Calculated properties

- tetragonal TiTa2Nb5 in I4/mmm, Zr atom occupying a Ti lattice site, substituted fraction x = 1/4: rev-vdW-DF2 (remark: doubtful: it includes the strain energy of another functional's geometry) substitution energy 0.18 eV
- orthorhombic Ti6WAl5 in Cmmm, (010) face, 6.2 Å thin film: vdW-DF2 vacuum work function 4.55 eV
- monoclinic Si6GeSn5 in Cm, Sb atom occupying a Sn lattice site (site 3 of 5), substituted fraction x = 1/15: GGA-PBEsol density of states within about 0.4 eV of the Fermi energy 0.163 states/eV per atom
- monoclinic Fe2Pt2PdNi2 in C2/m: r²SCAN density of states within about 0.2 eV of the Fermi energy 0.764 states/eV per atom, spin polarization around the Fermi energy -65.00 %, maximum local spin moment 3.202 μB
- Ni2Si in Fm-3m: PBEsol+DMFT largest persistent d-electron local moment in the paramagnet 0.066 μB, largest instantaneous d-shell moment m_inst 0.982 μB, mass enhancement m*/m 1.248
- monoclinic MgMnF4 in P2_1/c, O atom occupying a F lattice site (next to 1 Mg and 2 Mn), substituted fraction x = 1/24: LDA net spin magnetisation per cell 1 μB, maximum local spin moment 4.845 μB
- Sr2AlNbO6 in Fm-3m, Zr substituting for Nb, 1 in 4: r²SCAN (remark: doubtful) net spin magnetisation per cell 0.332 μB, maximum local spin moment 0.031 μB
- Sr2Sn in Pnma, (001) surface, 20.0 Å film: HSEsol IP 2.64 eV
- tetragonal strontium molybdate(VI), Rb atom occupying a Sr lattice site, substituted fraction x = 1/4: HSE06 theoretical largest Eg near the Fermi energy 4.448 eV, theoretical occupied-unoccupied gap 0.368 eV, net spin magnetisation per cell 1 μB, maximum local spin moment 0.217 μB
- tetragonal V2NiCu in P4/mmm: vdW-DF3-opt1 density of states within about 0.2 eV of the Fermi energy 0.965 states/eV per atom, average electron speed at the Fermi level 3.353 10⁵ m/s
- GaAl2In2BP6 in Cm: PBEsol+D3(BJ) (remark: doubtful: it includes the strain energy of another functional's geometry) formation energy per atom -0.22 eV/atom
- CsBF4 in Pnma: HSE06 theoretical largest Eg near the Fermi energy 10.07 eV, theoretical occupied-unoccupied gap 10.07 eV
- monoclinic AgMnBr3 in C2/m, (110) face, 11.5 Å thin film: HSE06 mean nearest-neighbor separation 2.589 Å, distance between the top and bottom atomic planes of the slab 11.29 Å, min. internuclear distance 2.477 Å
- Ti6Ru4CuRh in I4/mmm: r²SCAN density of states within about 0.4 eV of the Fermi energy 0.531 states/eV per atom, ΔE_mix vs. P4/mmm Ti3Ru2Cu and P4/mmm Ti3Ru2Rh -7.024 meV per atom
- tetragonal LaTi2Rh2 in I4/mmm, (100) face, 4.3 Å thin film: r²SCAN theoretical Eg 0.00 eV
- cubic Fe12Co3Ni in Pm-3m: GGA-PBEsol net spin moment 2.22 μB per atom